At the DFT (PBE) level, TaBiCs$_{4}$Cl$_{12}$ (space group P$\bar{3}$m1, No. 164) shows a volume per atom of 37.4 Å3/atom.

At the DFT (PBE) level, CsCl-type LiMg shows a N(E) within ~0.2 eV of E$_{F}$ of 0.415 states/eV per atom, an average electron speed at the Fermi level of 9.253 10⁵ m/s, a G$_{VRH}$ of 19.87 GPa, a Young's modulus E in the Hill approximation of 48.40 GPa and a C$_{44}$ of 34.79 GPa.

At the DFT (PBE) level, Au3Cu5O4 (space group C2) (remark: doubtful: the gap is so narrow that the bands may be inverted) shows an electron effective mass of 1.25 m0.

At the HSE06@PBE level, a sheet of In4Te2SeS (-1.5% uniaxial strain along a shortest lattice vector) (remark: doubtful) shows a valence band maximum below the vacuum level of 5.56 eV.